* initially clean Si(111)-(2×2) adatom–rest-atom surface after adsorption of 5.2 I atoms per nm², removal of one surface atom as SiI(g), surface area of 1.53 nm² per cell: rev-vdW-DF2//r2SCAN+rVV10 (remark: not checked against measurements; a rebuilt layer, which a real surface needn't reach; an upper bound) removal energy at the easiest site found, with any ligands taken from the surface 3.80 eV
* initially bare cubic TaN(100) after substitution of 1.3 N per nm², each by 2 O, removal of one surface atom as NO(g), surface area of 0.77 nm² per cell: rev-vdW-DF2//r2SCAN+rVV10 (remark: not checked against measurements; a rebuilt layer, which a real surface needn't reach; an upper bound; r2SCAN+rVV10's magnetism here may be an artefact; the starting surface has a lower form) removal energy at the easiest site found, with any ligands taken from the surface 8.56 eV
* GaN(10-10) terminated by one F per top Ga and one H per top N, with 1.0 N/nm² substituted by 3 F apiece, removal of one surface atom as GaF3(g), surface area of 0.99 nm² per cell: RPBE//r2SCAN+rVV10 (remark: not checked against measurements; a rebuilt layer, which a real surface needn't reach; an upper bound) removal energy at the easiest site found, with any ligands taken from the surface 0.39 eV
* fluorinated anatase TiO2(101) (5.2 nm⁻² terminal F, 5.2 nm⁻² bridging F) after O→F exchange of 2.6 O nm⁻², 2 F per O, removal of one surface atom as TiF4(g), surface area of 1.16 nm² per cell: r2SCAN+rVV10 (remark: not checked against measurements; a rebuilt layer, which a real surface needn't reach; an upper bound) removal energy at the easiest site found, with any ligands taken from the surface 1.58 eV
* CoSi2(111) with an Si-Co-Si surface trilayer, originally bare, with an adsorbed Br density of 16.4 atoms nm⁻², removal of one surface atom as CoBr3(g), surface area of 1.10 nm² per cell: RPBE//r2SCAN+rVV10 (remark: not checked against measurements; a rebuilt layer, which a real surface needn't reach; an upper bound; its electronic state is in doubt; r2SCAN+rVV10's magnetism here may be an artefact) removal energy at the easiest site found, with any ligands taken from the surface 2.91 eV
* HBr-treated amorphous Al2O3 (bare before treatment, 9.9 HBr/nm² adsorbed), removal of one surface atom as H2O(g), surface area of 1.11 nm² per cell: rev-vdW-DF2//r2SCAN+rVV10 (remark: not checked against measurements; a rebuilt layer, which a real surface needn't reach; an upper bound; one patch of a glass that a learned potential made) removal energy at the easiest site found, with any ligands taken from the surface 1.52 eV
* 4H-SiC(000-1) with a full H monolayer on the surface C atoms, after 9.2 nm⁻² of the H have been replaced by Br, removal of one surface atom as CBr4(g), surface area of 0.98 nm² per cell: r2SCAN+rVV10 (remark: not checked against measurements; a rebuilt layer, which a real surface needn't reach; an upper bound; on the hexagonally stacked one of this polytype's two terraces) removal energy at the easiest site found, with any ligands taken from the surface 8.84 eV
* H-covered Au(100) at a coverage of 11.9 H atoms/nm², starting from the clean surface, removal of one surface atom as AuH(g), surface area of 1.34 nm² per cell: r2SCAN+rVV10 (remark: not checked against measurements; an upper bound) removal energy at the easiest site found, with any ligands taken from the surface 3.09 eV
* Ge(100)-(2×1), with one H on each dimer atom, after adsorbing 2.3 HCl per nm², removal of one surface atom as GeH2(g), 1.28 nm² cell: r2SCAN+rVV10 (remark: not checked against measurements; a rebuilt layer, which a real surface needn't reach; an upper bound) removal energy at the easiest site found, with any ligands taken from the surface 2.73 eV
* I-covered Ir(100) at a coverage of 0.9 I atoms/nm², starting from the clean surface, removal of one surface atom as Ir(g), surface area of 1.18 nm² per cell: r2SCAN+rVV10 (remark: not checked against measurements; an upper bound) removal energy at the easiest site found, with any ligands taken from the surface 8.11 eV
* I-covered Al(100) at a coverage of 12.6 I atoms/nm², starting from the clean surface, removal of one surface atom as AlI2(g), surface area of 1.27 nm² per cell: r2SCAN+rVV10 (remark: not checked against measurements; a lower structure may exist; a rebuilt layer, which a real surface needn't reach; an upper bound) removal energy at the easiest site found, with any ligands taken from the surface 1.67 eV
* N-covered Ag(111) at a coverage of 1.2 N atoms/nm², starting from the clean surface, removal of one surface atom as Ag(g), surface area of 0.86 nm² per cell: RPBE//r2SCAN+rVV10 (remark: not checked against measurements; an upper bound) removal energy at the easiest site found, with any ligands taken from the surface 2.43 eV
* previously adsorbate-free (110) face of rutile-structure GeO2 in which 2 fluorine atoms take the place of each of 2.8 oxygen atoms per nm², removal of one surface atom as GeF4(g), surface area of 1.07 nm² per cell: rev-vdW-DF2//r2SCAN+rVV10 (remark: not checked against measurements; an upper bound; sensitive to the slab's thickness) removal energy at the easiest site found, with any ligands taken from the surface 3.48 eV
* initially bare Ru(10-10), after adsorbing 2.2 Cl per nm², removal of one surface atom as Ru(g), 0.92 nm² cell: r2SCAN+rVV10 (remark: not checked against measurements; an upper bound; its electronic state is in doubt; r2SCAN+rVV10's magnetism here may be an artefact) removal energy at the easiest site found, with any ligands taken from the surface 7.92 eV
* TiN(100) surface carrying 16.8 adsorbed sulfur atoms per nm², with no adsorbates beforehand, removal of one surface atom as Ti(g), surface area of 0.71 nm² per cell: RPBE//r2SCAN+rVV10 (remark: not checked against measurements; a rebuilt layer, which a real surface needn't reach; an upper bound; the slab may be too thin) removal energy at the easiest site found, with any ligands taken from the surface 9.84 eV
* initially bare Rh(111), after adsorbing 5.4 O per nm², removal of one surface atom as RhO2(g), 0.75 nm² cell: r2SCAN+rVV10 (remark: not checked against measurements; an upper bound; its electronic state is in doubt; r2SCAN+rVV10's magnetism here may be an artefact) removal energy at the easiest site found, with any ligands taken from the surface 7.53 eV